Simulation summary

NaSb$_{0.5}$Ta$_{0.5}$O$_{3}$–PbTiO$_{3}$ heterointerface, pseudomorphic on CaTiO$_{3}$(001)
functional: a dielectric-dependent hybrid with spin–orbit coupling
remark: this method failed a lab check: barrier for electrons
band offset CBM(PbTiO$_{3}$) − CBM(NaTa$_{0.5}$Sb$_{0.5}$O$_{3}$): -1.22 eV

Fm-3m LiF(100) on P42/nmc ZrO2(001)
functional: r²SCAN+rVV10
ideal work of separation: 0.481 J m⁻²
minimum distance across the interface d$_{min}$: 2.00 Å
interface dipole: -1.30 eV

CoAl (110) (Pm$\bar{3}$m)/GaF$_{3}$ (10$\bar{1}$4) (R$\bar{3}$c)
functional: r²SCAN+rVV10
minimum distance across the interface d$_{min}$: 1.81 Å
interface dipole: -2.64 eV

BaLaFe$_{2}$O$_{5}$ (P4/mmm, #123)
functional: r2SCAN
average volume per atom: 13.4 Å³ per atom

Ti$_{3}$P (010) (Cmcm, #63)
functional: PBEsol
electron work function: 4.04 eV

NaSbO3/PbZr0.25Ge0.75O3 on LSAT(001)
functional: a dielectric-dependent hybrid with spin–orbit coupling
band offset VBM(NaSbO$_{3}$) − VBM(PbZr$_{0.25}$Ge$_{0.75}$O$_{3}$): -1.67 eV
calculated energy gap of NaSbO$_{3}$: 3.63 eV
calculated energy gap of PbZr$_{0.25}$Ge$_{0.75}$O$_{3}$: 3.28 eV

SrO (100) (Fm$\bar{3}$m)/HfO$_{2}$ (100) (P4$_{2}$/nmc) interface, coincidence cell 3
functional: r²SCAN+rVV10 with HSE06 band edges
band offset VBM(SrO) − VBM(HfO$_{2}$): 0.384 eV
band offset CBM(SrO) − CBM(HfO$_{2}$): -1.15 eV

BeGa2GeN4 (Pmn21)
functional: r²SCAN+rVV10
ρ$_{calc}$: 5.61 g/cm^3
energy relative to the most stable decomposition products: 18 meV per atom
E$_{coh}$: 4.88 eV per atom

La$_{2}$O$_{3}$ (01$\bar{1}$1) (P$\bar{3}$m1)/SnSe (100) (Pnma) interface
functional: r²SCAN+rVV10 with HSE06 band edges
band offset VBM(La$_{2}$O$_{3}$) − VBM(SnSe): -2.10 eV
band offset CBM(La$_{2}$O$_{3}$) − CBM(SnSe): 2.19 eV

TlInTeO$_{6}$ (P321, #150)
functional: an optimally tuned hybrid (PBE-based, with a spin-orbit correction)
calculated difference between the minimum direct gap and the fundamental gap with the optimally tuned hybrid functional: 0.00 eV

I41/amd MoB(001) on P42/mnm MgF2(100)
functional: r²SCAN+rVV10 with HSE06 band edges
remark: this method failed a lab check: a barrier's change between two metals on one substrate
barrier height Φ$_{Bn}$: 2.93 eV
barrier height Φ$_{Bp}$: 6.71 eV

Al (100) (Fm$\bar{3}$m)/ZrSiO$_{4}$ (110) (I4$_{1}$/amd)
functional: r²SCAN+rVV10
remark: this method failed a lab check: work of separation
ideal work of separation: 0.924 J m⁻²